When YScSe2O6F2 in Pm, monoclinic is calculated with MACE-MPA-0 (machine-learned potential), the average volume per atom is 16.2 Å³/atom.
We ran r2SCAN+SOC on Zr3Mo2C2N3 in R3m, rhombohedral (at a pressure of 5 GPa) and found that its average volume per atom is 11.5 Å³/atom.